{"compound": "rubidium tetrafluoroaluminate", "space_group": "P4/mmm", "method": "r2SCAN+SOC", "ΔHf [eV atom⁻¹]": -3.65}
{"compound": "ScNi5 intermetallic", "space_group": "Cmmm", "method": "MACE-MPA-0 (machine-learned potential)", "ΔHf [eV atom⁻¹]": -0.23}